Simulation summary

We ran vdW-DF-cx on Hf3Sn (Pm-3m) and found that its atomic volume is 21 Å³/atom.
We ran SevenNet-l3i5 (machine-learned potential) on tetragonal TaSiP (P4/nmm) and found that its bulk modulus B is 213 GPa.
When rhombohedral COTe (R3m) (at 2 GPa) is calculated with HSE06+D3, the theoretical electronic band gap is 3.3 eV.
When tetragonal FeCu$_{12}$In$_3$ (P4/mmm) is calculated with HSE06 hybrid DFT, the electronic DOS in a window of about ±0.4 eV centered on the Fermi energy is 0.262 states/eV per atom, the spin polarization near E$_F$ is -16.08 % and the largest atomic spin magnetic moment is 3.097 μ_B.
When VSSe (Cm) is calculated with r²SCAN+D3(BJ), the ⟨d$_{NN}$⟩ (V site, 6-fold coordination) is 2.421 Å.
When monoclinic ordered In$_{0.75}$Ga$_{0.25}$P$_{0.25}$Sb$_{0.75}$ (Pm) is calculated with PET-MAD-S 1.6 (machine-learned potential), the bulk modulus B is 48 GPa.
We ran DFT-LDA on trigonal AuPbBi (P3m1) (+2% biaxial strain in the (0001) plane) and found that its electronic DOS in a window of about ±0.2 eV centered on the Fermi energy is 0.401 states/eV per atom and its average Fermi velocity is 7.755 10⁵ m/s.
When rhombohedral Y$_6$WO$_{12}$ (R$\bar{3}$) is calculated with DFT (PBEsol) (remark: doubtful), the average electron effective mass is 5.25 m0.